Calculated properties

We ran r²SCAN on RuPS (P21/c) and found that its isotopically pure average lattice thermal conductivity at room temperature (r2SCAN, BTE) is 42.28 W/(m K) and its r2SCAN BTE 4ph share of heat-carrying phonon scattering at room temperature is 1 %. When Ni1 P4 Si3 (I-42m, #121) is calculated with r²SCAN, the isotopically pure average lattice thermal conductivity at room temperature (r2SCAN, BTE) is 48.23 W/(m K) and the r2SCAN BTE 4ph share of heat-carrying phonon scattering at room temperature is 5 %. We ran r²SCAN on radium difluoride (Fm-3m, #225) and found that its isotopically pure average lattice thermal conductivity at room temperature (r2SCAN, BTE) is 8.63 W/(m K) and its r2SCAN BTE 4ph share of heat-carrying phonon scattering at room temperature is 11 %. When diantimony pentoxide (C2/c, #15) is calculated with r²SCAN, the isotopically pure average lattice thermal conductivity at room temperature (r2SCAN, BTE) is 16.87 W/(m K) and the r2SCAN BTE 4ph share of heat-carrying phonon scattering at room temperature is 3 %. When hexagonal lanthanum orthophosphate is calculated with r²SCAN, the isotopically pure average lattice thermal conductivity at room temperature (r2SCAN, BTE) is 4.18 W/(m K) and the r2SCAN BTE 4ph share of heat-carrying phonon scattering at room temperature is 10 %. When Cl6 Dy4 Mg1 O4 (R-3m, #166) (temperature: 300) is calculated with r2SCAN+rVV10, the isotopically pure average lattice thermal conductivity at room temperature (r2SCAN, BTE) is 10.08 W/(m K), the r2SCAN BTE 4ph share of heat-carrying phonon scattering at room temperature is 4 % and the κ-weighted median phonon MFP (r2SCAN, BTE, 300 K) is 36.3 nm. We ran r²SCAN on F4 Pd1 Sr1 (I4/mcm, #140) and found that its isotopically pure average lattice thermal conductivity at room temperature (r2SCAN, BTE) is 5.39 W/(m K) and its r2SCAN BTE 4ph share of heat-carrying phonon scattering at room temperature is 10 %. We ran r²SCAN on Li8CeO6 (R-3) and found that its isotopically pure average lattice thermal conductivity at room temperature (r2SCAN, BTE) is 3.18 W/(m K) and its r2SCAN BTE 4ph share of heat-carrying phonon scattering at room temperature is 9 %. When Cu6 Se8 Ta1 V1 (P-4m2, #115) is calculated with r²SCAN, the isotopically pure average lattice thermal conductivity at room temperature (r2SCAN, BTE) is 5.38 W/(m K) and the r2SCAN BTE 4ph share of heat-carrying phonon scattering at room temperature is 10 %. We ran r²SCAN on CsTe2O6 (R-3m) and found that its isotopically pure average lattice thermal conductivity at room temperature (r2SCAN, BTE) is 2.56 W/(m K) and its r2SCAN BTE 4ph share of heat-carrying phonon scattering at room temperature is 14 %. We ran r²SCAN on wurtzite-stannite copper zinc tin sulfide and found that its isotopically pure average lattice thermal conductivity at room temperature (r2SCAN, BTE) is 8.94 W/(m K) and its r2SCAN BTE 4ph share of heat-carrying phonon scattering at room temperature is 17 %. We ran r²SCAN on 3R-copper(I) aluminate (temperature: 300, grain: 20) and found that its isotopically pure average lattice thermal conductivity at room temperature (r2SCAN, BTE) is 61.71 W/(m K), its average relative linewidth ⟨Γ/ω⟩ at room temperature from the r2SCAN phonon Boltzmann equation is 1.8 %, its fraction of the phonon thermal conductivity carried by interband tunneling at room temperature (r2SCAN BTE) is 0.0 % and its r2SCAN BTE 4ph share of heat-carrying phonon scattering at room temperature is 10 %.